Simulation summary

r2SCAN + harmonic transition-state theory gives an O vacancy near the interface of SiO2 on the (0001) and (000-1) faces of 4H-SiC (3.1 Å into the amorphous SiO2 from interface 1, the Si face, (0001), of 4H-SiC against SiO2, total charge 0, reaction: Si-Si + HF → Si-F + H-Si) (remark: one path at one site in one model; only H's modes are counted, with one too many at the saddle; no tunnelling; not checked against measurements) a forward kinetic isotope effect, kH/kD, at 125 °C of 2.0, a forward kinetic isotope effect, kH/kD, at 400 °C of 1.4, a hydrogen/deuterium rate ratio of the back reaction at 125 °C of 1.7 and a hydrogen/deuterium rate ratio of the back reaction at 400 °C of 1.3.

r2SCAN + harmonic transition-state theory gives an O vacancy near the interface of amorphous Al2O3 on amorphous SiO2 (2.1 Å into the amorphous Al2O3 from interface 1, total charge +2, reaction: H in the O vacancy + H on a nearby anion → the vacancy + H2) (remark: one path at one site in one model; an end point may not be fully relaxed; may include a change elsewhere in the stack; the reactants have a lower arrangement; only H's modes are counted; no tunnelling; not checked against measurements) a forward kinetic isotope effect, kH/kD, at 125 °C of 4.0 and a forward kinetic isotope effect, kH/kD, at 400 °C of 2.4.

r2SCAN + harmonic transition-state theory gives Si dangling-bond defect of the Si_2O≡Si type near the interface of HfSiO4 on Si(001) (0.7 Å into the Si from interface 1, the upper (001) face of Si against HfSiO4, total charge +1, reaction: Si-H + H in a bond of the channel → bare Si + H2) (remark: one path at one site in one model; the reactants have a lower arrangement; only H's modes are counted; no tunnelling; the same calculation in HSE06 missed its lab check) a forward kinetic isotope effect, kH/kD, at 125 °C of 2.5 and a forward kinetic isotope effect, kH/kD, at 400 °C of 1.8.

r2SCAN + harmonic transition-state theory predicts that a Si dangling bond (backed by three Si, a model of the Pb1 centre) near the interface of structural model 2 of the Si(001)/SiO2 interface (1.1 Å into the Si from interface 2, total charge 0, reaction: Si• + HF → Si-F + H) (remark: one path at one site in one model; the released atom ends up bonded, not free; an end point may not be fully relaxed; only H's modes are counted; no tunnelling; not checked against measurements) has a forward kinetic isotope effect, kH/kD, at 125 °C of 5.3 and a forward kinetic isotope effect, kH/kD, at 400 °C of 2.8.